Calculated properties

When Li9Si2Ge (space group Immm, no. 71) is calculated with LDA, the calculated VBM–CBM gap is 0.00 eV.
When a slab model of the (001) surface of VMo11 intermetallic (about 13 Å thick ({110} on the underlying cubic axes), with W for the outermost Mo) is calculated with HSE, the calculated VBM–CBM gap is 0.00 eV.
When a (100)-oriented surface of Co2Cu5 intermetallic (space group C2/m, no. 12) (4.1 Å film) is calculated with HSE, the calculated VBM–CBM gap is 0.00 eV.
We ran PBEsol+U on AmOCl (americium(III) oxychloride) (space group P4/nmm, no. 129) and found that its calculated VBM–CBM gap is 1.66 eV.
When vanadium zinc nitride (V6Zn2N) (space group P4/mmm, no. 123) is calculated with r²SCAN, the calculated VBM–CBM gap is 0.00 eV.
When aluminum indium oxide (AlInO3) (space group C2/m, no. 12) is calculated with PBE0@PBE, the calculated VBM–CBM gap is 5.01 eV.
We ran GGA-PBEsol on AlGaSSe2 (space group Cc, no. 9) (remark: doubtful: it relaxed to a cell whose proportions differ from the given one's by over 8%) and found that its calculated VBM–CBM gap is 1.59 eV.
When calcium zinc arsenide (CaZnAs) (space group C2/m, no. 12) is calculated with LDA, the calculated VBM–CBM gap is 0.42 eV.
When barium lanthanum nickel oxide (BaLaNiO4) (space group Cmcm, no. 63) is calculated with GGA-PBEsol, the calculated VBM–CBM gap is 0.00 eV.
We ran HSE on a (110)-oriented surface of Ta5Mn4Fe intermetallic (space group P4/mmm, no. 123) (4.3 Å film) and found that its calculated VBM–CBM gap is 0.00 eV.
When LaAu4 intermetallic (space group I4/mmm, no. 139) is calculated with HISS, the calculated VBM–CBM gap is 0.00 eV.
We ran r²SCAN on Ti8PbSi3N4 (space group R-3m, no. 166) and found that its calculated VBM–CBM gap is 0.00 eV.